First-principles data

Compound  Case  Functional  Result
gaseous C2F5Cl⁻  doublet, much stretched, anion of: chloropentafluoroethane  ωB97X-D3(BJ)  minimum internuclear distance r$_{min}$(C–F) 1.338 Å; distance between the C atoms 1.513 Å; minimum internuclear distance r$_{min}$(C–Cl) 2.570 Å
gaseous c-C4HF7⁻  doublet, much stretched, anion of: heptafluorocyclobutane  ωB97X-D3(BJ)  minimum internuclear distance r$_{min}$(C–F) 1.355 Å; shortest C-C distance 1.474 Å; minimum internuclear distance r$_{min}$(C–H) 1.078 Å
gaseous CF3CHFCHF2⁻  doublet, much stretched, anion of: 1,1,1,2,3,3-hexafluoropropane  ωB97X-D3(BJ)  minimum internuclear distance r$_{min}$(C–F) 1.351 Å; minimum internuclear distance r$_{min}$(C–H) 1.078 Å; shortest C-C distance 1.464 Å
gaseous c-C3F6O⁻  doublet, rearranged, anion of: hexafluoropropylene oxide  ωB97X-D3(BJ)  minimum internuclear distance r$_{min}$(C–F) 1.339 Å; shortest C-C distance 1.498 Å; minimum internuclear distance r$_{min}$(C–O) 1.231 Å